{"compound": "Mo2SSe2Te", "space_group": "P3m1", "system": "+0.75% biaxial strain in the (0001) plane", "method": "PBE+D3(BJ)", "hole mass (harmonic mean over directions) [m_e]": 0.905, "energy relative to the unstrained cell [meV/atom]": 1.346, "mean in-plane stress, positive in tension [GPa]": 1.565}